Formula & System & Method & Remark & Result \\
\hline
WZ Al$_{0.75}$Sc$_{0.25}$N(0001) between Ti-terminated TiB$_2$(0001) plates with no voltage across them & 8 cation planes thick, ordered alloy with zigzag chains of the rarer cation, AlB2-type TiB2 strained to fit the film, abrupt single-domain model, planes counted from the interface that the polarization points away from & r²SCAN+rVV10 & not checked against measurements; the electrode is strained by up to 6.8% & layer-projected DOS at the Fermi energy, cation layer 7 0.0073 per eV per cation; layer-projected DOS at the Fermi energy, cation layer 8 0.034 per eV per cation \\
zero-bias MIM junction of FE ZrO$_2$(001) (Pca2_1) with Ru(0001) on both sides & 8 cation planes thick, hcp Ru strained to fit the film, abrupt single-domain model, polarization counted from cubic fluorite, planes counted from the interface that the polarization points away from & r²SCAN+rVV10 & not checked against measurements; the electrode is strained by up to 5.5% & layer-projected DOS at the Fermi energy, cation layer 7 0.0063 per eV per cation; layer-projected DOS at the Fermi energy, cation layer 8 0.13 per eV per cation \\
a shorted capacitor of polar (Pca21) Hf0.5Zr0.5O2 (001) between LaO-ended LaNiO3(001) electrodes & 8 cation planes thick, ordered alloy, cubic perovskite LaNiO3 strained to fit the film, abrupt single-domain model, polarization counted from cubic fluorite, planes counted from the interface that the polarization points away from & r²SCAN+rVV10 & not checked against measurements; the electrode is strained by up to 6.2%; an electrode reconstructed & layer-projected DOS at the Fermi energy, cation layer 7 4.4e-05 per eV per cation; layer-projected DOS at the Fermi energy, cation layer 8 0.0016 per eV per cation \\
a shorted capacitor of polar (Pca21) Hf0.5Zr0.5O2 (001) between Rh(001) electrodes & 8 cation planes thick, ordered alloy, fcc Rh strained to fit the film, abrupt single-domain model, polarization counted from cubic fluorite, planes counted from the interface that the polarization points away from & r²SCAN+rVV10 & not checked against measurements; the electrode is strained by up to 6.2%; an electrode reconstructed & layer-projected DOS at the Fermi energy, cation layer 7 0.0062 per eV per cation; layer-projected DOS at the Fermi energy, cation layer 8 0.097 per eV per cation \\
tetragonal PbTiO$_3$(001) film (space group P4mm) between two short-circuited RuO$_2$-terminated SrRuO$_3$(001) electrodes & 13 cation planes thick, ending in PbO, cubic perovskite SrRuO3 strained to fit the film, abrupt single-domain model, planes counted from the interface that the polarization points away from & r²SCAN+rVV10 & not checked against measurements & layer-projected DOS at the Fermi energy, cation layer 7 2e-06 per eV per cation; layer-projected DOS at the Fermi energy, cation layer 8 4e-05 per eV per cation; layer-projected DOS at the Fermi energy, cation layer 9 5e-05 per eV per cation; layer-projected DOS at the Fermi energy, cation layer 10 0.0012 per eV per cation; layer-projected DOS at the Fermi energy, cation layer 11 0.0028 per eV per cation; layer-projected DOS at the Fermi energy, cation layer 12 0.021 per eV per cation \\
shorted parallel-plate capacitor made of (0001)-oriented WZ GaN and (111)-oriented, carbon-terminated TaC electrodes & 8 cation planes thick, rock-salt TaC strained to fit the film, single domain, planes counted from the interface that the polarization points away from & r²SCAN+rVV10 & not checked against measurements; an interface reacted & layer-projected DOS at the Fermi energy, cation layer 7 0.0012 per eV per cation; layer-projected DOS at the Fermi energy, cation layer 8 0.0093 per eV per cation \\
a shorted capacitor of wurtzite AlN (0001) between NiO2-ended LaNiO3(001) electrodes & 8 cation planes thick, cubic perovskite LaNiO3 strained to fit the film, single domain, planes counted from the interface that the polarization points away from & r²SCAN+rVV10 & not checked against measurements; an electrode reconstructed; an interface reacted & layer-projected DOS at the Fermi energy, cation layer 7 0.0013 per eV per cation; layer-projected DOS at the Fermi energy, cation layer 8 0.0021 per eV per cation \\
MFM capacitor at V = 0 (film: Pca21 HfO$_2$ (001), both electrodes: TiN (111) with Ti termination) & monodomain film 8 cation layers thick, rock-salt TiN strained into registry with it, atomically sharp interfaces, cubic fluorite taken as zero polarization, layer count starting next to the electrode that P points away from & r²SCAN+rVV10 & not checked against measurements & layer-projected DOS at the Fermi energy, cation layer 7 0.019 per eV per cation; layer-projected DOS at the Fermi energy, cation layer 8 0.29 per eV per cation \\
short-circuited Al(111)/wurtzite Al$_{0.67}$Sc$_{0.33}$N(0001)/Al(111) capacitor & 8 cation planes thick, ordered alloy with zigzag chains of the rarer cation, fcc Al strained to fit the film, abrupt single-domain model, with 1 N added for each outermost cation at its top interface, polarized away from the top interface, planes counted from the interface that the polarization points away from & r²SCAN+rVV10 & not checked against measurements; an electrode reconstructed & layer-projected DOS at the Fermi energy, cation layer 7 0.0077 per eV per cation; layer-projected DOS at the Fermi energy, cation layer 8 0.046 per eV per cation \\
zero-bias MIM junction of FE Hf$_{0.5}$Zr$_{0.5}$O$_2$(001) (Pca2_1) with Mo(110) on both sides & 8 cation planes thick, ordered alloy, bcc Mo strained to fit the film, abrupt single-domain model, polarization counted from cubic fluorite, with Ti in place of all the outermost cations at its top interface, polarized toward the top interface, planes counted from the interface that the polarization points away from & r²SCAN+rVV10 & not checked against measurements & layer-projected DOS at the Fermi energy, cation layer 7 0.012 per eV per cation; layer-projected DOS at the Fermi energy, cation layer 8 0.40 per eV per cation \\
a shorted capacitor of tetragonal (P4mm) KNbO3 (001) between Pd(001) electrodes & 16 cation planes thick, ending in NbO2 below and KO above, fcc Pd strained to fit the film, abrupt single-domain model, polarized toward the top interface, reached by spontaneous reversal from the opposite polarity, planes counted from the interface that the polarization points away from & r²SCAN+rVV10 & not checked against measurements & layer-projected DOS at the Fermi energy, cation layer 7 3.1e-05 per eV per cation; layer-projected DOS at the Fermi energy, cation layer 8 3.1e-07 per eV per cation; layer-projected DOS at the Fermi energy, cation layer 9 1.6e-05 per eV per cation; layer-projected DOS at the Fermi energy, cation layer 10 2.1e-07 per eV per cation; layer-projected DOS at the Fermi energy, cation layer 11 0.00015 per eV per cation; layer-projected DOS at the Fermi energy, cation layer 12 2.3e-06 per eV per cation \\
a shorted capacitor of polar (Pca21) Hf0.5Zr0.5O2 (001) between CoAl(110) electrodes & 8 cation planes thick, ordered alloy, CsCl-type CoAl strained to fit the film, abrupt single-domain model, polarization counted from cubic fluorite, polarized from bottom to top, with one O moved from the film's outermost layer into the electrode at the bottom interface, one per 79 Å², neutral cell, planes counted from the interface that the polarization points away from & r²SCAN+rVV10 & not checked against measurements; the electrode is strained by up to 6.9% & layer-projected DOS at the Fermi energy, cation layer 7 0.0042 per eV per cation; layer-projected DOS at the Fermi energy, cation layer 8 0.066 per eV per cation \\